First-principles data

Compound, Space group, Functional, Result
Co12Pt3In, Im-3m, r2SCAN, largest site-resolved magnetic moment 2.02 μ_B; μ_0M 1.38 T; abs((N_↑ − N_↓)/(N_↑ + N_↓)) at E_F 73 %; energy advantage of parallel spin alignment over the best alternative arrangement 202.2 meV per magnetic atom
In3S5, P-1, r2SCAN, ΔH_f -0.62 eV per atom
MgAgAs-type LuPtSb, -, HSE06, theoretical E_g^dir 0.53 eV; theoretical band gap with SOC 0.32 eV
Sr2CoN2, I4/mmm, PBE, volumetric mass density 4.74 g/cm^3; energy relative to the most stable decomposition products 5 meV atom⁻¹; E_coh 4.25 eV per atom; N(E_F) 0.96 per eV per atom
Mg5Ag, P6_3/mmc, r2SCAN, volumetric mass density 2.95 g/cm^3; energy relative to the most stable decomposition products 68 meV atom⁻¹; E_coh 1.93 eV per atom; N(E_F) 0.43 per eV per atom
MnZn2As2, Pmmn, r2SCAN+rVV10, magnetization M 0.00 Bohr magnetons per atom
Cs2KCoF6, P-1, r2SCAN+U, volumetric mass density 4.24 g/cm^3
Cs3Co2TaO8, P-3m1, r2SCAN+U, theoretical band gap 1.55 eV